DFT results

* bare Ru(0001) surface, tetrakis(dimethylamido)molybdenum adsorbed, 1.01 nm² cell: transition-state theory on r2SCAN+rVV10 (remark: crowded by its periodic images) Arrhenius activation energy of molecular desorption at 250 °C 4.38 eV, log10(A_des / s⁻¹) for molecular desorption at 250 °C 22.9, log10 of the rate constant for non-dissociative desorption in s⁻¹ at 150 °C -29.3, log10 of the rate constant for non-dissociative desorption in s⁻¹ at 250 °C -19.3, log10 of the rate constant for non-dissociative desorption in s⁻¹ at 350 °C -12.6, log10 of the rate constant for non-dissociative desorption in s⁻¹ at 450 °C -7.7
* amorphous Si3N4 with 4.3 NH2 and 4.3 NH per nm², tetrakis(dimethylamido)molybdenum adsorbed on a full inhibitor layer of acetylacetone (enol) (bound by Hacac + NH2* → C5H7O2* + NH3; 3.4 per nm²), 1.16 nm² cell: transition-state theory on r2SCAN+rVV10 (remark: not checked against measurements; one patch of a glass that a learned potential made; the slab has a lower form; with estimated vibrations) Arrhenius activation energy of molecular desorption at 250 °C 0.91 eV, log10(A_des / s⁻¹) for molecular desorption at 250 °C 19.8, log10 of the rate constant for non-dissociative desorption in s⁻¹ at 150 °C 8.9, log10 of the rate constant for non-dissociative desorption in s⁻¹ at 250 °C 11.0, log10 of the rate constant for non-dissociative desorption in s⁻¹ at 350 °C 12.4